First-principles data

Formula, Space group, Method, Minimum optical phonon frequency ω_min at the Γ point (imaginary modes negative) [cm^-1]
MnGaAl2, I4/mmm, DFT (LDA), 179.2